Calculated properties

1. CdI2-type HfS₂: HSE06+D3(BJ) calculated band gap 1.9 eV; vs experimental value: band gap = 2.0 eV (indirect)